Calculated properties

According to rev-vdW-DF2//r2SCAN+rVV10, the reaction OH* + SiMe3(NHSiMe3) → hmds* + H2O (SiMe3(NHSiMe3) = hexamethyldisilazane) on amorphous HfO2 with 6.7 OH per nm² (1.19 nm² cell) (remark: r2SCAN+rVV10 missed its lab check on barriers; one patch of a glass that a learned potential made) has an activation energy Ea referenced to the adsorbed state of 1.10 eV and an energy of the transition state with respect to the separated reactants of 0.17 eV.
According to r2SCAN+rVV10, the reaction MoF6 → MoF6* (between the inhibitors) at a full inhibitor layer of butylphosphonic acid (bound by BuPO3H2 → PC4H10O3* + ½ H2; 5.6 per nm²), less one molecule per cell, on bare (100) face of TiN (1.78 nm² surface unit cell) (remark: not checked against measurements; the adsorbed precursor is ionized, so this holds only at about one per cell; the top may be a constrained point on the way into the layer) has an activation energy Ea referenced to the adsorbed state of 0.14 eV.
At the r2SCAN+rVV10 level, the reaction [C6H5N]H* + MoO2Cl2 → [C6H5N]MoO2Cl* + HCl at a full inhibitor layer of aniline (bound by aniline → C6H6N* + ½ H2; 2.6 per nm²) on clean (110) surface of molybdenum (1.54 nm² surface unit cell) (remark: not checked against measurements; the adsorbed precursor is ionized, so this holds only at about one per cell) shows an activation energy Ea referenced to the adsorbed state of 1.60 eV.
At the ωB97M-V//r2SCAN+rVV10 level, the reaction PHC(CH3)3* → PH2* + CH2C(CH3)2(g) (β-hydride elimination; the group's β H atom goes to the P atom that bore the alkyl) at the two atoms of one dimer (Ge-PHC(CH3)3 and Ge-H) on Ge-monolayer-covered Si(001)-(2×1), H-terminated except at the reaction site (surface cell area 2.36 nm²) (remark: not checked against measurements; a lower path may exist) shows a forward activation energy of 3.23 eV and a reverse barrier from the adsorbed products of 2.26 eV.
According to RPBE//r2SCAN+rVV10, the etch step *PtO + *O → PtO2(g) (the Pt is an adatom, and takes O from the terrace) on (111) surface of platinum carrying 3.7 O per nm² on the terrace (surface unit cell of 1.07 nm²) (remark: not checked against measurements; its electronic state is in doubt; the path was followed in a higher electronic state) has a barrier height of 0.52 eV, a reverse barrier from the adsorbed products of 1.09 eV and an overall energy barrier, desorption included (largest energy rise from any state to any later state) of 0.65 eV.
At the ωB97M-V//r2SCAN+rVV10 with a CCSD(T) cluster correction level, the reaction OH* + MeSO3H → O3SMe* + H2O (surface group's replacement) on alpha-cristobalite SiO₂ (101) surface, single silanol coverage 4.9 /nm² (surface cell area 1.63 nm²) (remark: not checked against measurements) shows an Ea (relative to the adsorbed state) of 0.91 eV, an ETS − E(separated reactants) of -0.08 eV and a reverse barrier from the adsorbed products of 0.76 eV.
At the rev-vdW-DF2//r2SCAN+rVV10 level, the etch step (*N)2(*NH)Si(OCH3) + HF(g) → (*N)2SiF(OCH3)···*NH2 (HF adding across the Si-N back bond (to *NH)) on (0001) surface of β-Si₃N₄ terminated by NH₂ (6.0 nm⁻²) and NH (6.0 nm⁻²) (1.50 nm² supercell) (remark: r2SCAN+rVV10 missed its lab check on barriers) shows a forward barrier from the adsorbed state of 1.32 eV, an energy of the transition state with respect to the infinitely separated reactants of 0.61 eV and an activation energy of the reverse reaction of 0.27 eV.
According to HSE06-D3(BJ)//r2SCAN+rVV10, the ligand transfer F* + HCl → Cl* + HF, which hands Cl to a top Al atom (originally bonded to 6 F) on α-AlF3(01-12) at its sixfold site (1.92 nm² cell) (remark: r2SCAN+rVV10 missed its lab check on barriers; a higher saddle may lie on the way; a lower path may exist; the barrier may be largely the molecule's release from another site; the saddle may be that of another motion) has an activation energy Ea, referenced to the adsorbed state of 1.39 eV, an ETS − E_separated reactants of 0.40 eV, a reverse barrier from the adsorbed products of 1.45 eV and an overall energy barrier, desorption included (largest energy rise from any state to any later state) of 1.39 eV.
At the HSE06-D3(BJ)//r2SCAN+rVV10 with a ωB97M-V cluster correction level, the reaction P(SiH3)3(g) → P(SiH3)2* + SiH3* (dissociative adsorption) at two bonded surface atoms (bare Si and bare Si) on H-terminated Si(110) except at the reaction site (surface cell area 1.25 nm²) (remark: r2SCAN+rVV10 missed its lab check on barriers) shows an Ea (relative to the adsorbed state) of 0.29 eV, an ETS − E(separated reactants) of -1.03 eV and a reverse reaction barrier of 1.30 eV.
According to rev-vdW-DF2//r2SCAN+rVV10, the reaction Ge-H* + MoO2Cl2 → Ge-MoO2Cl* + HCl (ligand exchange on a hydrogen-ended surface) on Ge(111) saturated with one H on every outermost Ge atom (surface cell area 1.25 nm²) (remark: not checked against measurements) has an Ea (relative to the adsorbed state) of 1.13 eV, an ETS − E(separated reactants) of 0.86 eV, a reverse barrier from the adsorbed products of 0.46 eV and an overall activation energy, largest rise from any state to a later one, with desorption included of 1.13 eV.
At the rev-vdW-DF2//r2SCAN+rVV10 level, the reaction CHO2* + H* → HCOOH at a full inhibitor layer of HCOOH (bound by HCOOH + OH* → CHO2* + H2O; 4.5 per nm²) on amorphous Al2O3 with 7.2 OH per nm² (1.11 nm² cell) (remark: r2SCAN+rVV10 missed its lab check on layers' densities and losses; one patch of a glass that a learned potential made; other bonds change too; the slab has a lower form) shows a barrier height of 1.03 eV, a ΔE_rxn (adsorbed products) of 0.94 eV, a ΔE_rxn (separated products) of 1.35 eV and a gaseous product desorption energy of 0.41 eV.
According to RPBE//r2SCAN+rVV10, the etch step (*C)3SiH + H2O(g) → (*C)3Si(OH) + H2(g) (H2O replacing H) on 4H-SiC(0001), with one H on each top Si atom (0.98 nm² cell) (remark: r2SCAN+rVV10 missed its lab check on barriers; on the hexagonally stacked one of this polytype's two terraces) has a forward barrier from the adsorbed state of 2.00 eV, an energy of the transition state with respect to the infinitely separated reactants of 2.02 eV and a reverse barrier from the adsorbed products of 2.63 eV.
According to RPBE//r2SCAN+rVV10, the reaction Hf(NMe2)4 → Hf(NMe2)3* + NMe2* (dissociative adsorption) on clean (010) face of β-Ga₂O₃ (surface cell area 1.37 nm²) (remark: r2SCAN+rVV10 missed its lab check on barriers; a lower path may exist; the saddle may be that of another motion) has an Ea (relative to the adsorbed state) of 0.10 eV, an ETS − E(separated reactants) of -1.15 eV and a reverse reaction barrier of 1.89 eV.
According to r2SCAN+rVV10, the reaction N-H* + HfCl4 → N-HfCl3* + HCl on amorphous Si2N2O with 1.7 NH2, 3.4 OH and 3.4 NH per nm² (1.18 nm² cell) (remark: this method missed its lab check on barriers; a lower path may exist; includes a surface proton's move; its edge-sharing tetrahedra may be unusually reactive; one patch of a glass that a learned potential made; the slab has a lower form) has an activation energy Ea referenced to the adsorbed state of 1.61 eV.
At the r2SCAN on r2SCAN+rVV10 geometries level, the reaction Si-O + NH3 → Si-NH2 + H-O of one molecule with one Si-O bond in Al₂SiO₅ in the amorphous state (at one typical 1.66 Å bond of the attacked SiO4 unit, leaving O shared by 1 Si and 2 Al, its other bonds at 106° and 116° to this one) (remark: barely checked against measurements; a learned potential made the glass; other bonds change too; probably about 0.2 eV too low, to judge by coupled cluster on molecules; the search is unsure in glasses with a metal; includes the molecule's move from another atom, where it may react more easily; the attacked bond doesn't fully break) shows a transition-state energy above the molecule's lowest state beside the bond of 2.74 eV.
At the HSE06-D3(BJ)//r2SCAN+rVV10 level, the reaction C3H9Si* + H2O → C3H10OSi + H* at a full inhibitor layer of (dimethylamino)trimethylsilane (bound by SiMe3(NMe2) + H* → SiC3H9* + C2H7N; 3.0 per nm²) on hydroxylated m-ZrO₂(1̄11), bridging OH coverage 4.5 nm⁻² (1.33 nm² surface unit cell) (remark: r2SCAN+rVV10 missed its lab check on layers' densities and losses; a lower path may exist) shows an activation energy Ea referenced to the adsorbed state of 1.25 eV and an energy of the transition state with respect to the separated reactants of 0.51 eV.